Calculated properties

Task: estimate the DFT (r2SCAN) result for a Hf_Mo center in MoP in P-6m2.
Answer: QTAIM atomic charge q(Hf) 1.63 e, local magnetic moment on Hf 0 μ_B, relaxation volume 6.4 Å3, nearest Hf–P separation 2.53 Å and nearest Hf–Mo separation 3.20 Å

Task: estimate the r2SCAN on r2SCAN+rVV10 geometries result for a surface Hf atom (bonded to 5 F and O, and to Cl of the adsorbate; 1.7 Å below the adsorbate-free surface's top heavy atom) beside reacted SiCl4 (split into Cl3Si (on O) and Cl (on Hf)) on HfO2 (amorphous, 6.7 surface F per nm²) (coverage 0.84 per nm²) (remark: one small patch, and a learned potential made the glass; the surface is metastable, as it has a lower form; other products may be lower).
Answer: Q_Bader of Hf (ground state) 2.73 e and Hf Bader charge (core-hole state, incl. hole charge) 2.91 e

Task: estimate the r2SCAN on r2SCAN+rVV10 geometries result for a Hf atom (bonded to 4 N, and to O of the surface) of intact adsorbed Hf(NEt2)4 on Ru(0001), with a quarter layer of O in hcp hollows (2×2) (coverage 0.57 per nm²).
Answer: Q_Bader of Hf (ground state) 2.42 e, Hf Bader charge (core-hole state, incl. hole charge) 2.40 e and Bader electrons gained by the adsorbate upon core-hole creation (overestimates the charge transfer) 0.66

Task: estimate the r2SCAN on r2SCAN+rVV10 geometries result for a Hf atom (bonded to 4 Cl, and to 2 N of the surface) of intact adsorbed HfCl4 on GaN(10-10), with one NH2 on each top Ga and one H on each top N (coverage 1.01 per nm²).
Answer: Q_Bader of Hf (ground state) 2.44 e, Hf Bader charge (core-hole state, incl. hole charge) 2.45 e and Bader electrons gained by the adsorbate upon core-hole creation (overestimates the charge transfer) 0.28

Q: What does DFT (r2SCAN) give for a Hf atom (bonded to 5 O at 1.99 to 2.41 Å and 1 Mo at 3.44 Å; 2.0 Å from the defect's centre; 2.6 Å into the monoclinic HfO2(010) from the electrode's outer plane) at an O vacancy (1.7 Å into the monoclinic HfO2(010) from the electrode's outer plane) in a stack of Mo(110)/m-HfO2(010)/Mo(110) MIM structure with 5.6 added oxygen atoms per nm² (remark: one small model of the interface)?
A: The topological (Bader) charge of Hf in the ground state is 2.35 e and the electron gain on the core-hole atom in bands within about 1 eV of the Fermi level is 0.58.